DFT results

* NiO2, F-for-O substitution in a sheet, 1 of 24 replaced: r2SCAN+rVV10 substitutional energy -0.83 eV
* YWN2 (Pnma, No. 62), P-for-N substitution (next to 3 W and 3 Y), 1 of 16 replaced: PBEsol substitutional energy 2.75 eV
* CaAg2In2 (Fmmm, No. 69), Mg-for-In substitution (5-fold site), 1 of 12 replaced: r2SCAN (remark: doubtful: it includes the strain energy of another functional's geometry) substitutional energy 0.41 eV
* Bi2Sb2STe5 (P-1, No. 2), Hf-for-Sb substitution, 1 of 6 replaced: PET-OMat-S+D3(BJ) (machine-learned potential) substitutional energy -2.16 eV
* BaN6 (P21/m, No. 11), Ge-for-N substitution (site 5 of 6), 1 of 48 replaced: r2SCAN (remark: doubtful: this method may have relaxed the cell to another structure than the given one) substitutional energy 3.91 eV
* MgTi (P4/nmm, No. 129), Zn-for-Mg substitution, 1 of 18 replaced: r2SCAN+rVV10 (remark: doubtful: it includes the strain energy of another functional's geometry) substitutional energy -0.27 eV
* Fe2CoGe (F-43m, No. 216), Ru-for-Ge substitution, 1 of 8 replaced: r2SCAN+rVV10 (remark: doubtful: it includes the strain energy of another functional's geometry) substitutional energy 0.81 eV
* Pd8In2Bi (Cmmm, No. 65), Zn-for-In substitution, 1 of 6 replaced: PBEsol substitutional energy 0.72 eV
* RuRhAl2 (Fm-3m, No. 225), Ni-for-Rh substitution, 1 of 8 replaced: HSE06 (remark: doubtful) substitutional energy 1.00 eV
* Ni8In2Bi (P4/mmm, No. 123), Co-for-Ni substitution (site 2 of 3), 1 of 32 replaced: MACE-MPA-0 (machine-learned potential) substitutional energy 0.50 eV
* BaTiO3 (C2221, No. 20), Sr-for-Ba substitution (site 1 of 2), 1 of 6 replaced: AM05 (remark: doubtful: it includes the strain energy of another functional's geometry) substitutional energy 0.11 eV
* D022 TiAl3 (I4/mmm, No. 139), Fe-for-Ti substitution, 1 of 9 replaced: PBEsol substitutional energy 1.29 eV
* HfTaNb (P3m1), V substituting for Nb, 1 in 9: PBEsol substitutional energy 0.34 eV
* Rb3KAg2Sb2 (Pm, No. 6), Sr-for-K substitution, 1 of 4 replaced: HSE06 (remark: doubtful) substitutional energy 0.40 eV
* Na2GeS3 (P21/c, No. 14), O-for-S substitution (5-fold site), 1 of 12 replaced: MACE-MPA-0+D3(BJ) (machine-learned potential) substitutional energy -1.37 eV
* Ag2CuPTe4 (I-4, No. 82), Au-for-Ag substitution (site 2 of 2), 1 of 8 replaced: HSE06 (remark: doubtful: it includes the strain energy of another functional's geometry) substitutional energy 0.35 eV
* Sr2Au (I4/mcm, No. 140), Li-for-Au substitution, 1 of 8 replaced: PBEsol substitutional energy 1.51 eV
* Zr4GaN2S (P-6m2, No. 187), Bi-for-Zr substitution (site 2 of 2), 1 of 16 replaced: PBEsol (remark: doubtful) substitutional energy 3.50 eV
* CaCu2O3 (Pmmn, No. 59), Mg-for-Ca substitution, 1 of 8 replaced: PBEsol substitutional energy 0.95 eV
* HfZrCS (P-6m2, No. 187), Ge-for-C substitution, 1 of 8 replaced: PBEsol substitutional energy 2.62 eV
* Ga4NPAs2 (I-42m, No. 121), Ge-for-Ga substitution, 1 of 16 replaced: PBEsol+D3 (remark: doubtful: it includes the strain energy of another functional's geometry) substitutional energy 0.96 eV
* NiAl2O4 (I41/amd), W substituting for Ni, 1 in 4: PBEsol (remark: doubtful) substitutional energy 1.34 eV
* LaCo3Ga2 (P6/mmm, No. 191), Zn-for-Ga substitution, 1 of 12 replaced: r2SCAN+rVV10 (remark: doubtful: it includes the strain energy of another functional's geometry) substitutional energy 0.44 eV
* Cu2Sn (P4/nmm, No. 129), Cd-for-Sn substitution, 1 of 8 replaced: LDA (remark: doubtful: it includes the strain energy of another functional's geometry) substitutional energy 0.34 eV
* Hf5Mo5Ge6 (P321, No. 150), Bi-for-Ge substitution (next to 2 Ge, 5 Hf and 4 Mo), 1 of 12 replaced: HSE06 (remark: doubtful: it includes the strain energy of another functional's geometry) substitutional energy 2.50 eV
* Ca5Ga3 (Fmmm), Na substituting for Ca (4-fold site), 1 in 20: r2SCAN substitutional energy 0.62 eV
* Sr3Au4Cu2 (C2/m, No. 12), Mn-for-Cu substitution, 1 of 6 replaced: BEEF-vdW (remark: doubtful: it includes the strain energy of another functional's geometry) substitutional energy 0.92 eV
* WSi (P4/nmm, No. 129), Ge-for-Si substitution, 1 of 16 replaced: r2SCAN+SOC substitutional energy 0.81 eV
* Hg2Zn2SeTe3 (R3m, No. 160), Cl-for-Se substitution, 1 of 4 replaced: LDA (remark: doubtful: it includes the strain energy of another functional's geometry) substitutional energy 0.14 eV
* La2Ni4AuSb3 (P-4m2, No. 115), Hg-for-Au substitution, 1 of 4 replaced: r2SCAN+rVV10 substitutional energy 0.33 eV
* β-Y2Si2O7 (C2/m), Sc substituting for Y, 1 in 6: HSE06 (remark: doubtful: it includes the strain energy of another functional's geometry) substitutional energy 0.39 eV
* V2MoFe (P4/mmm), Co substituting for Fe, 1 in 8: r2SCAN+rVV10 (remark: doubtful: the cells may be in different spin or electronic states, so their differences needn't come from the stated change) substitutional energy -1.90 eV